At the DFT (r2SCAN) level, tetragonal Ca$_{3}$Al$_{2}$Ge$_{3}$O$_{12}$ [I4$_{1}$/acd, tetragonal] shows an energy separation to the next conduction band at the CBM of 1.38 eV, a smallest energy separation to the next band among states near the valence band maximum of 0.00 eV, a hole effective mass in the lightest direction of 2.08 m_0, a hole effective mass in the heaviest direction of 9.23 m_0, an absolute VBM offset between spin channels of 0.00 eV and an energy separation between the highest and second-highest valence bands at the VBM k-point of 0.00 eV.

At the DFT (r2SCAN) level, Ca$_{3}$Al$_{2}$Si$_{3}$O$_{12}$ garnet shows an energy separation to the next conduction band at the CBM of 0.40 eV, a smallest energy separation to the next band among states near the valence band maximum of 0.00 eV, a hole effective mass in the lightest direction of 6.92 m_0, a hole effective mass in the heaviest direction of 6.92 m_0, an absolute VBM offset between spin channels of 0.00 eV and an energy separation between the highest and second-highest valence bands at the VBM k-point of 0.00 eV.

According to DFT (r2SCAN), Li5SbO5 [C2/m] has an energy separation to the next conduction band at the CBM of 2.21 eV, a smallest energy separation to the next band among states near the valence band maximum of 0.01 eV, a hole effective mass in the lightest direction of 0.88 m_0, a hole effective mass in the heaviest direction of 4.34 m_0, an absolute VBM offset between spin channels of 0.00 eV and an energy separation between the highest and second-highest valence bands at the VBM k-point of 0.84 eV.

At the DFT (r2SCAN) level, NH4LiSeO4 [Pna21] shows an energy separation to the next conduction band at the CBM of 1.08 eV, a smallest energy separation to the next band among states near the valence band maximum of 0.00 eV, a hole effective mass in the lightest direction of 5.93 m_0, a hole effective mass in the heaviest direction of 23.78 m_0, an absolute VBM offset between spin channels of 0.00 eV and an energy separation between the highest and second-highest valence bands at the VBM k-point of 0.11 eV.

At the DFT (r2SCAN) level, monoclinic K$_{2}$SnSi$_{3}$O$_{9}$·H$_{2}$O [P2$_{1}$/c, monoclinic] shows an energy separation to the next conduction band at the CBM of 1.13 eV, a smallest energy separation to the next band among states near the valence band maximum of 0.00 eV, a hole effective mass in the lightest direction of 3.24 m_0, a hole effective mass in the heaviest direction of 32.13 m_0, an absolute VBM offset between spin channels of 0.00 eV and an energy separation between the highest and second-highest valence bands at the VBM k-point of 0.00 eV.

At the r2SCAN+rVV10 level, cubic Hg$_{6}$CdAs$_{4}$Br$_{6}$ [Pa-3, cubic] shows an energy separation to the next conduction band at the CBM of 0.06 eV, a smallest energy separation to the next band among states near the valence band maximum of 0.00 eV, a hole effective mass in the lightest direction of 2.46 m_0, a hole effective mass in the heaviest direction of 2.46 m_0, an absolute VBM offset between spin channels of 0.00 eV and an energy separation between the highest and second-highest valence bands at the VBM k-point of 0.02 eV.

According to DFT (r2SCAN), triclinic CsSbO(OH)$_{4}$ [P-1, triclinic] has an energy separation to the next conduction band at the CBM of 2.26 eV, a smallest energy separation to the next band among states near the valence band maximum of 0.00 eV, a hole effective mass in the lightest direction of 14.65 m_0, a hole effective mass in the heaviest direction of 42.38 m_0, an absolute VBM offset between spin channels of 0.00 eV and an energy separation between the highest and second-highest valence bands at the VBM k-point of 0.08 eV.

According to DFT (r2SCAN), AlSiO2N [Cc] has an energy separation to the next conduction band at the CBM of 3.28 eV, a smallest energy separation to the next band among states near the valence band maximum of 0.00 eV, a hole effective mass in the lightest direction of 2.43 m_0, a hole effective mass in the heaviest direction of 20.28 m_0, an absolute VBM offset between spin channels of 0.00 eV and an energy separation between the highest and second-highest valence bands at the VBM k-point of 0.17 eV.

According to DFT (r2SCAN), orthorhombic Ge$_{2}$SeS [Pmc2$_{1}$, orthorhombic] has an energy separation to the next conduction band at the CBM of 1.59 eV, a smallest energy separation to the next band among states near the valence band maximum of 0.07 eV, a hole effective mass in the lightest direction of 0.45 m_0, a hole effective mass in the heaviest direction of 1.21 m_0, an absolute VBM offset between spin channels of 0.00 eV and an energy separation between the highest and second-highest valence bands at the VBM k-point of 0.56 eV.

At the r2SCAN+U level, rhombohedral Bi$_{2}$CoMnO$_{6}$ [R3, rhombohedral] shows an energy separation to the next conduction band at the CBM of 1.51 eV, a smallest energy separation to the next band among states near the valence band maximum of 0.07 eV, a hole effective mass in the lightest direction of 2.61 m_0, a hole effective mass in the heaviest direction of 5.03 m_0, an absolute VBM offset between spin channels of 0.02 eV and an energy separation between the highest and second-highest valence bands at the VBM k-point of 0.34 eV.

According to DFT (r2SCAN), monoclinic Ag$_{2}$ZnSiO$_{4}$ [P2$_{1}$/c, monoclinic] has an energy separation to the next conduction band at the CBM of 1.55 eV, a smallest energy separation to the next band among states near the valence band maximum of 0.00 eV, a hole effective mass in the lightest direction of 1.70 m_0, a hole effective mass in the heaviest direction of 22.65 m_0, an absolute VBM offset between spin channels of 0.00 eV and an energy separation between the highest and second-highest valence bands at the VBM k-point of 0.07 eV.

At the r2SCAN+rVV10 level, Ba3Sn2O5S2 [I4/mmm] shows an energy separation to the next conduction band at the CBM of 2.31 eV, a smallest energy separation to the next band among states near the valence band maximum of 0.00 eV, a hole effective mass in the lightest direction of 0.65 m_0, an absolute VBM offset between spin channels of 0.00 eV and an energy separation between the highest and second-highest valence bands at the VBM k-point of 0.00 eV.

According to DFT (r2SCAN), tetragonal SrAc$_{2}$H$_{4}$S$_{2}$ [I4/mmm, tetragonal] has an energy separation to the next conduction band at the CBM of 2.55 eV, a smallest energy separation to the next band among states near the valence band maximum of 0.83 eV, a hole effective mass in the lightest direction of 0.24 m_0, a hole effective mass in the heaviest direction of 1.43 m_0, an absolute VBM offset between spin channels of 0.00 eV and an energy separation between the highest and second-highest valence bands at the VBM k-point of 0.93 eV.

According to DFT (r2SCAN), cubic RaBr$_{2}$ [Fm-3m, cubic] has an energy separation to the next conduction band at the CBM of 1.23 eV, a smallest energy separation to the next band among states near the valence band maximum of 0.10 eV, a hole effective mass in the lightest direction of 1.29 m_0, a hole effective mass in the heaviest direction of 1.29 m_0, an absolute VBM offset between spin channels of 0.00 eV and an energy separation between the highest and second-highest valence bands at the VBM k-point of 0.27 eV.

At the DFT (r2SCAN) level, orthorhombic InAl$_{3}$O$_{6}$ [Pna2$_{1}$, orthorhombic] shows an energy separation to the next conduction band at the CBM of 1.93 eV, a smallest energy separation to the next band among states near the valence band maximum of 0.00 eV, a hole effective mass in the lightest direction of 3.86 m_0, a hole effective mass in the heaviest direction of 18.15 m_0, an absolute VBM offset between spin channels of 0.00 eV and an energy separation between the highest and second-highest valence bands at the VBM k-point of 0.01 eV.

At the DFT (r2SCAN) level, MgZn3Se4 [I-42m] shows an energy separation to the next conduction band at the CBM of 1.26 eV, a smallest energy separation to the next band among states near the valence band maximum of 0.00 eV, a hole effective mass in the lightest direction of 0.80 m_0, a hole effective mass in the heaviest direction of 0.80 m_0, an absolute VBM offset between spin channels of 0.00 eV and an energy separation between the highest and second-highest valence bands at the VBM k-point of 0.00 eV.

According to r2SCAN+rVV10, monoclinic HfS$_{3}$ [P2$_{1}$/m, monoclinic] has an energy separation to the next conduction band at the CBM of 0.79 eV, a smallest energy separation to the next band among states near the valence band maximum of 0.01 eV, a hole effective mass in the lightest direction of 0.41 m_0, a hole effective mass in the heaviest direction of 4.96 m_0, an absolute VBM offset between spin channels of 0.00 eV and an energy separation between the highest and second-highest valence bands at the VBM k-point of 0.22 eV.

At the DFT (r2SCAN) level, Ra2PbTiO6 [Fm-3m] shows an energy separation to the next conduction band at the CBM of 1.90 eV, a smallest energy separation to the next band among states near the valence band maximum of 0.00 eV, a hole effective mass in the lightest direction of 2.08 m_0, a hole effective mass in the heaviest direction of 2.08 m_0, an absolute VBM offset between spin channels of 0.00 eV and an energy separation between the highest and second-highest valence bands at the VBM k-point of 0.00 eV.

According to DFT (r2SCAN), tetragonal K$_{4}$TeO$_{5}$ [I4, tetragonal] has an energy separation to the next conduction band at the CBM of 3.63 eV, a smallest energy separation to the next band among states near the valence band maximum of 0.66 eV, an absolute VBM offset between spin channels of 0.00 eV and an energy separation between the highest and second-highest valence bands at the VBM k-point of 0.68 eV.

At the a calculation of effective masses (r2SCAN on HSE06's structure, without spin-orbit coupling) level, tetragonal AlTa$_{8}$IO$_{25}$ [I-4, tetragonal] shows an energy separation to the next conduction band at the CBM of 2.40 eV, a smallest energy separation to the next band among states near the valence band maximum of 0.00 eV, a hole effective mass in the lightest direction of 2.45 m_0, a hole effective mass in the heaviest direction of 3.73 m_0, an absolute VBM offset between spin channels of 0.00 eV and an energy separation between the highest and second-highest valence bands at the VBM k-point of 0.20 eV.

At the DFT (r2SCAN) level, cubic MgZn$_{7}$O$_{8}$ [F-43m, cubic] shows an energy separation to the next conduction band at the CBM of 4.40 eV, a smallest energy separation to the next band among states near the valence band maximum of 0.00 eV, a hole effective mass in the lightest direction of 1.71 m_0, a hole effective mass in the heaviest direction of 1.71 m_0, an absolute VBM offset between spin channels of 0.00 eV and an energy separation between the highest and second-highest valence bands at the VBM k-point of 0.00 eV.